Computed values

## GeTc2O6 (space group P42/mnm)
r²SCAN results
largest atomic moment: 1.54 μB
magnetisation: 0.00 T
lead of parallel spins over the best other order: -217 meV per magnetic atom

## ordered ZrI0.5Br1.5 (space group R3)
r2SCAN+rVV10 results
remark: the magnetic order is undecided
largest atomic moment: 0.24 μB
magnetisation: 0.04 T
lead of parallel spins over the best other order: 0.0 meV per magnetic atom

## EuOCl (space group R-3m)
r²SCAN results
largest atomic moment: 5.97 μB
magnetisation: 1.11 T
lead of parallel spins over the best other order: 0.0 meV per magnetic atom

## Os3FeSc2 (space group P63/mmc)
r²SCAN results
largest atomic moment: 2.69 μB
magnetisation: 0.26 T
size of the spin polarisation at Fermi level: 33 %
lead of parallel spins over the best other order: 21 meV per magnetic atom